Simulation summary

Compound, System, Theory, Remark, Shortest H–Al bond length between adsorbate and surface [Å]
atomic H adsorbate on the Al termination of Al3Ti(110) after preadsorption of C to an areal density of 10.7 atoms/nm², lateral cell area: 1.4 nm², rev-vdW-DF2, the surface itself rearranges; the layer rearranges into a lower form than its reference; the layer has a lower arrangement that the search missed; may include a further rebuilding of the surface, 1.81